Computed values

A-site-ordered perovskite calcium copper ruthenate(100) surface by r²SCAN -> surface energy 1.46 J/m2
Zr5CuSb3(0001) surface in P6_3/mcm, No. 193 by r²SCAN -> surface energy 1.47 J/m2
Sc6MnRu5(112) surface in Immm, No. 71 by r²SCAN -> surface energy 1.82 J/m2
MnFe3Al2 in Cmmm, (010) surface by r²SCAN -> surface energy 1.78 J/m2
Sc2MgO(10-11) surface in R-3m, No. 166 by r²SCAN -> surface energy 1.27 J/m2
NaCaLuF6(11-21) surface in P3, No. 143 by r²SCAN -> surface energy 0.81 J/m2
Ti7V(CO3)16 in P-1, (10-1) surface by r²SCAN -> surface energy 0.69 J/m2
BaBr4(010) surface in P-1, No. 2 by r²SCAN+rVV10 -> surface energy 0.17 J/m2
Dy2O3 in P-3m1, (0001) surface by r²SCAN -> surface energy 0.99 J/m2
Al2SiTe in I-42d, (101) surface by r²SCAN+rVV10 (remark: may be polar) -> surface energy 0.94 J/m2
Hf2NiAl3(11-23) surface in R-3m, No. 166, spin-paired calculation by r²SCAN -> surface energy 2.03 J/m2
CaZn15Ge16O48 in R3, (0001) surface by r²SCAN -> surface energy 0.60 J/m2
GaSi3C3N(010) surface in Pm, No. 6 by r²SCAN -> surface energy 2.69 J/m2
Sc5S3 in Pnma, (011) surface by r²SCAN -> surface energy 0.85 J/m2
rutile-type silica(001) surface by r²SCAN -> surface energy 2.63 J/m2; vs experiment: SiO2 (phase not stated): mean surface energy 0.287 J/m² (surface free energy in vacuo)
CoPd6Cu in Fm-3m, (100) surface by r²SCAN -> surface energy 1.71 J/m2
Mo7Cr(21-31) surface in R-3m, No. 166 by r²SCAN -> surface energy 3.24 J/m2
ZnHfN2(11-20) surface in P3m1, No. 156 by r²SCAN+rVV10 -> surface energy 1.98 J/m2
Fe6Ga2Al(0001) surface in P-3m1, No. 164 by r²SCAN -> surface energy 1.68 J/m2
Th5Tc3(10-12) surface in P6_3/mcm, No. 193 by PBEsol -> surface energy 1.22 J/m2
Cu2ZnSiTeSe3(101) surface in P1, No. 1 by r²SCAN -> surface energy 0.41 J/m2
TaW7 in Im-3m, (310) surface by r²SCAN+rVV10 -> surface energy 4.40 J/m2
strontium zirconate(101) surface in Pnma, No. 62 by r²SCAN+rVV10 -> surface energy 1.44 J/m2
BaPt2Ga3 in Cmcm, (010) surface by r²SCAN -> surface energy 0.89 J/m2